At the rev-vdW-DF2//r2SCAN+rVV10 level, the reaction Ga* + 3 F* + Si(CH3)3(OCH3)(g) → Ga vacancy + GaF2(OCH3)(g) + SiF(CH3)3(g) at a top Ga atom (originally bonded to 5 F) on GaF3(01-12) at its fivefold site (2.01 nm² cell) (remark: r2SCAN+rVV10 missed its lab check on which materials etch) shows an overall reaction energy, normalized per atom removed of 3.41 eV.